Simulation summary

Q: What does r2SCAN give for the half-Heusler YAuSn(311) surface (#216) (terminated by half a plane of Au, with Y beneath, from the bulk band edges)?
A: The ionization energy is 2.98 eV.

Q: What does HSE06 give for the Mg2Sn2AsP3(11-1) surface (#5) (MgSnP2-terminated, with MgSnAsP beneath, from the bulk band edges)?
A: The ionization energy is 5.81 eV.

Q: What does HSE06 give for the Ca2SbF(110) surface (#64) (Sb-terminated, with Ca beneath, from the bulk band edges)?
A: The ionization energy is 3.69 eV.

Task: estimate the r2SCAN+U result for the α-MnMoO4(110) surface (O-terminated, with O and Mn2O4 beneath, from the bulk band edges).
Answer: ionization energy 5.84 eV

Q: What does HSE06 give for the BaCoO2(10-10) surface (#152) (terminated by half a plane of CoO, with Ba beneath, from the bulk band edges)?
A: The ionization energy is 3.57 eV.

Task: estimate the r2SCAN+rVV10 result for the AuSeO3(100) surface (#2) (O-terminated, with Se and O beneath, from the bulk band edges).
Answer: ionization energy 5.83 eV

Q: What does HSE06 give for the (01-12) surface of BaCaAg2As2 (P-3m1) (ending in Ag over As, from the bulk band edges)?
A: The ionization energy is 2.93 eV.

Q: What does HSE06 give for the (010) surface of LiAlCl4 (P21/c) (ending in 2 Cl (out of AlCl3) over AlCl (out of AlCl3) and Cl, from the bulk band edges)?
A: The ionization energy is 9.10 eV.

Task: estimate the HSE06 result for the triclinic KGdMo2O8(01-1) surface (O-terminated, with 2 O beneath, from the bulk band edges).
Answer: ionization energy 8.54 eV

Q: What does HSE06 give for the (010) surface of RbFeS2 (Immm) (ending in S over Rb2Fe2S2, from the bulk band edges)?
A: The ionization energy is 5.73 eV.

Q: What does r2SCAN give for the double perovskite La2MgPtO6(111) surface (O-terminated, with 3 O beneath, from the bulk band edges)?
A: The ionization energy is 5.51 eV.

Q: What does HSE06 give for the SrCu2GeS4(10-10) surface (#154) (S-terminated, with Ge beneath, from the bulk band edges)?
A: The ionization energy is 5.51 eV.

Task: estimate the HSE06 result for the Cu3GaAl2Se6(001) surface (#5) (CuGaSe2-terminated, with CuAlSe2 and CuGaSe2 beneath, from the bulk band edges).
Answer: ionization energy 5.78 eV

Q: What does r2SCAN+rVV10 give for the (110) surface of zinc-blende CdSe (F-43m) (ending in CdSe over CdSe, from the bulk band edges)?
A: The ionization energy is 5.97 eV.
In the lab, CdSe (wurtzite, P63mc) shows an ionisation energy of 6.62 eV ((110) face, photothreshold).

Task: estimate the HSE06 result for the (01-11) surface of α-Mg3Bi2 (P-3m1) (ending in Bi over Mg, from the bulk band edges).
Answer: ionization energy 4.66 eV

Task: estimate the r2SCAN result for the (11-20) surface of Cs2NaC6N9 (P63/m) (ending in N over half a plane of C4N4, half a plane of C4N4, N and N, from the bulk band edges).
Answer: ionization energy 6.79 eV